Computed values

Y4C7 [P21/c, #14], P_C center, Wyckoff position 2a (0, 0, 0); r²SCAN with HSE06 band edges (remark: Its formation energy is below zero at every Fermi level, so either the crystal takes up this defect in bulk, or a competing phase that would limit it isn't listed); transition level above valence band (+1/0): 0.30 eV; transition level below conduction band (+1/0): 0.00 eV